Calculated properties

According to r2SCAN+rVV10, In-site Be (BeIn) in zinc-blende InP (#216) has a Bader charge of the Be atom (defect charge -1) of 1.61 e.

At the r2SCAN+rVV10 level, a neutral Be atom on Al's site in clean AlN(10-10) (1.23 nm² cell) (remark: a carrier lies partly on the slab's underside) shows a Bader charge of the Be atom (in the top atomic layer) of 1.73 e, a Bader charge of the Be atom (in the third atomic layer) of 1.73 e and a Bader charge of the Be atom (in the sixth atomic layer) of 1.73 e.

At the r²SCAN level, Be on Al's site in MgAl2O4 spinel (Fd-3m) shows a Bader charge of the Be atom (defect charge -1) of 1.79 e.

At the r²SCAN level, Be on Ga's site in zinc-blende GaAs (F-43m) shows a Bader charge of the Be atom (defect charge -1) of 1.57 e.

At the r²SCAN level, Sc-site Be (BeSc) in ScAl7N8 (#8) (ordered phase of the alloy) shows a Bader charge of the Be atom (defect charge -1) of 1.73 e.

According to r²SCAN, C-site Be (BeC) in β-SiC has a Bader charge of the Be atom (defect charge +4) of 1.53 e, a Bader charge of the Be atom (defect charge +3) of 1.56 e and a Bader charge of the Be atom (defect charge -1) of 1.36 e.

According to r²SCAN, Be on Ga's site in GaAl7N8 (Cm) (an ordered alloy) has a Bader charge of the Be atom (defect charge -1) of 1.73 e.